First-principles data

Within HSE12s, substitutional Ni on the Au site (NiAu) in triclinic AuSb2S2 (P-1, #2) (1 in 6) is found to have a density of states within about 0.4 eV of the Fermi energy of 0.190 states/eV per atom.
Within r2SCAN+SOC, a (10-11) slab of rhombohedral Ta12Cr (R-3m, #166) (9.2 Å film) is found to have a density of states within about 0.2 eV of the Fermi energy of 1.047 states/eV per atom.
Within LAK, a neutral Be vacancy (site 2 of 2) in Be2Ru (P63/mmc) (36-atom cell, Be-rich) (remark: doubtful: it includes the strain energy of another functional's geometry) is found to have an E_f of 1.89 eV.
Within OFR2, tetragonal Ba8Sb5Te (I-4, #82) is found to have a density of states within about 0.4 eV of the Fermi energy of 0.787 states/eV per atom.
Within DFT (PBEsol), the neutral I self-interstitial (I_{i}) in tetragonal Cs2ThBr5I (I4mm, #107) (36-atom cell, from the pure elements) is found to have an E_f of 0.95 eV.
triclinic ordered FeSbSe0.5S0.5 (P-1, #2) was studied in HSE06 hybrid DFT, where its mean S–neighbor distance (3 nearest neighbors) equals 2.239 Å.
Within TASK, a (100) slab of orthorhombic MgZn2S2Te (Imm2, #44) (6.0 Å film) is found to have a conduction band minimum below the vacuum level of 2.43 eV.
A neutral missing P atom (VP) (next to 3 Al and 1 Ga) in trigonal GaAl2P3 (P3m1, #156) (24-atom cell) was studied in DFT-LDA (remark: doubtful: the moment doesn't fit the electron count, so bands are partly filled on this k-mesh), where its total spin magnetic moment of the cell equals 0.770 μ_B and its highest spin moment of any atom equals 0.045 μ_B.
Within r2SCAN+rVV10, Ge2Sb2Se5 (P-3m1) is found to have a unit-cell parameter a of 3.997 Å, a lattice constant c of 16.19 Å, a mass density of 5.810 g cm⁻³, an average nearest-neighbour interatomic distance of 2.791 Å and a mean spacing of neighbouring layers of 16.19 Å.
Substitutional Au on the Cd site (AuCd) in rhombohedral Cd2HgO3 (R-3m, #166) (1 in 8) was studied in HSE06 hybrid DFT (remark: doubtful: it includes the strain energy of another functional's geometry), where its substitution energy equals 3.49 eV.
Within DFT (PBEsol), a (11-20) slab of trigonal Zr4CSb2As (P-3m1, #164) (5.4 Å film) is found to have an E_surf of 1.63 J/m2.
A (100) slab of triclinic Li5CuO4 (P-1, #2) (6.6 Å film) was studied in PBEsol+DMFT, where its calculated electronic band gap equals 2.12 eV.
Within DFT (PBEsol), the (010) surface of Mn3ReO6 (P21/c) (10.5 Å film) (remark: not the ground state; doubtful: the cell isn't fully relaxed) is found to have a magnetic moment of 1.20 μB per atom.
Within optPBE-vdW, a neutral missing Cl atom (VCl) in tetragonal Sr2CuO2Cl2 (I4/mmm, #139) (35-atom cell) is found to have a density of states within about 0.4 eV of the Fermi energy of 0.098 states/eV per atom.
Within optB86b-vdW, substitutional Mo on the Mg site (MoMg) in cubic Mg2Ge (1 in 32) (remark: doubtful: it includes the strain energy of another functional's geometry) is found to have a substitution energy of 2.95 eV.
Hg2Zn3SeS2Te2 (Cm) was studied in r2SCAN meta-GGA, where its formation energy equals -0.51 eV atom⁻¹.
Within HSE06 hybrid DFT, anti-Ruddlesden–Popper Ca4Bi2O is found to have a calculated maximum gap around the Fermi energy of 1.452 eV and a calculated gap between the highest occupied and lowest unoccupied levels of 1.452 eV.
hexagonal TiNb2N3 (P-6m2, #187) was studied in PET-MAD-S 1.6 (machine-learned potential), where its formation energy equals -1.55 eV atom⁻¹.
Within HSE06 hybrid DFT, Ga substituting for Ge (site 6 of 8) in Ge8SSe5Te2 (Pm) (1 in 16) is found to have a calculated maximum gap around the Fermi energy of 1.037 eV and a calculated gap between the highest occupied and lowest unoccupied levels of 0.000 eV.
Within r2SCAN+SOC, Li substituting for Ti in TiS (P63/mmc) (1 in 18) (remark: doubtful: it includes the strain energy of another functional's geometry) is found to have a substitution energy of 0.22 eV.
Within r2SCAN+SOC, a neutral Y-on-Sc antisite in YScCu (I4mm) (27-atom cell) is found to have a density of states within about 0.4 eV of the Fermi energy of 1.042 states/eV per atom.
Within PET-OMat-S (machine-learned potential), Mn4FeNi15 (P4/mmm) is found to have an incompressibility of 175 GPa.
Neutral antisite Au on the Cu sublattice (AuCu) in cubic CuAuSn (F-43m, #216) (24-atom cell) was studied in DFT (PBEsol), where its density of states within about 0.4 eV of the Fermi energy equals 0.344 states/eV per atom.
The neutral Sr self-interstitial (Sr_{i}) in trigonal SrFeCr2O8 (P-3m1, #164) (36-atom cell) was studied in DFT (PBEsol), where its density of states within about 0.4 eV of the Fermi energy equals 0.299 states/eV per atom, its degree of spin polarisation around EF equals -92.31 %, its total spin magnetic moment of the cell equals 10 μ_B and its highest spin moment of any atom equals 3.240 μ_B.